Simulation summary

[DD-PBE0 on HSE06 geometries] h-boron nitride, substitutional aluminum impurity at the boron site adjacent to a boron antisite on the nitrogen site, at the measured lattice, charge -1, spin 1/2, about Cs symmetry: net spin on all the Al atoms = 0.12 electrons, net spin on all the B atoms = 0.69 electrons, net spin on all the N atoms = 0.19 electrons
[r2SCAN on HSE06 geometries] w-aluminum nitride, substitutional hafnium impurity at the aluminum site, charge -1, spin 1, about Cs symmetry (remark: the ground state is unsure): net spin on all the Al atoms = 0.68 electrons, net spin on all the Hf atoms = 0.68 electrons, net spin on all the N atoms = 0.64 electrons
[DD-PBE0 on HSE06 geometries] θ-Al2O3 (C2/m), F on O's site next to Mg on Al's site, charge +1, spin 1/2, on the O site with 3 Al at a mean 1.83 Å and the Al site with 6 O at a mean 1.93 Å, about C1 symmetry (remark: HSE06, which gave the structure, may spread the hole too far): net spin on all the Al atoms = -0.01 electrons, net spin on all the F atoms = 0.00 electrons, net spin on all the Mg atoms = 0.00 electrons, net spin on all the O atoms = 1.02 electrons